DFT results

The (10-10) surface of Sc3ZnN in R-3c (5.3 Å film) was studied in r2SCAN+D3(BJ) (remark: doubtful: it includes the strain energy of another functional's geometry), where its E$_{surf}$ equals 2.05 J/m².
Neutral Ag$_\text{Ge}$ in AgCuGeHgSe$_4$ in No. 82 (32-atom simulation cell, with respect to the elemental phases) was studied in SG4 (remark: doubtful: it includes the strain energy of another functional's geometry), where its energy of formation equals 1.64 eV.
Within PBEsol, Pt$_5$Ru in No. 123 (remark: without LO-TO splitting) is found to have a highest-frequency Γ mode without LO–TO splitting of 222 cm^-1.
Within r2SCAN, neutral B$_\text{i}$ in Ca$_3$Zn in No. 63 (cell size N$_{atoms}$ = 24) is found to have a largest atomic shift in the host crystal of 0.211 Å.
Ag$_2$MgS$_4$Si in No. 42 was studied in HSE06, where its strong optical absorption onset E$_{onset}$ at 10 μm⁻¹ equals 4.278 eV, its reflectance at 589 nm equals 15.31 %, its optical constant n at 589 nm equals 2.285, its imaginary refractive index (589 nm) equals 0.000, its optical constant n at 193 nm equals 2.506 and its imaginary refractive index (193 nm) equals 1.103.
V4Mn3Mo in Im-3m was studied in rMS-RPBEl (remark: doubtful: it includes the strain energy of another functional's geometry), where its E$_f$ equals -0.19 eV/atom.
A substitutional vanadium impurity at the scandium site (site 1 of 2) in Sc$_3$Te$_4$ in No. 65 (1 in every 12 substituted) was studied in r2SCAN, where its substitutional energy equals 1.95 eV.
Within r2SCAN, C$_3$Y$_2$Zr in No. 12 is found to have an electronic density of states near the Fermi level (within about 0.4 eV) of 0.612 states/eV per atom.
Si substituting for Ga (site 1 of 5) in Ga5Al3P3As5 in P3m1 (1 in 15) was studied in r2SCAN+D3(BJ) (remark: doubtful), where its net spin magnetic moment per cell equals 0.367 μB and its maximum local spin moment equals 0.054 μB.
The (110) surface of YWC2 in Pnma (4.3 Å film) was studied in mTASK, where its electronic density of states near the Fermi level (within about 0.2 eV) equals 0.219 states/eV per atom.
Within r2SCAN, Hf$_3$In$_4$O$_{12}$ in No. 1 (remark: doubtful) is found to have an orientationally averaged effective hole mass (harmonic average) of 2.459 mₑ.
Within HSE06, the (110) surface of V3Au2 in I4/mmm (4.3 Å film) (remark: doubtful: it includes the strain energy of another functional's geometry) is found to have an E$_{surf}$ of 1.66 J/m².
Within HSEsol, Hg$_4$MgSe$_4$Te in No. 44 is found to have a computed E$_g$ of 0.21 eV.
A neutral Sc vacancy (site 1 of 2) in Sc2In2GaN5 in R3m (30-atom cell) was studied in PBEsol, where its average outward displacement of the defect's nearest neighbors equals 0.138 Å and its largest atomic shift in the host crystal equals 0.142 Å.
Within PBEsol+DMFT, Cd$_\text{Al}$ in L21 AlCo$_2$Mn (1 in every 8 substituted) is found to have a maximum long-time d-shell magnetic moment in the paramagnetic phase of 3.320 μB and a largest instantaneous d-shell moment m$_{inst}$ of 3.526 μB.
The (001) surface of RuNiAl in Cmcm (3.8 Å film) was studied in MACE-MPA-0 (machine-learned potential), where its E$_{surf}$ equals 1.94 J/m².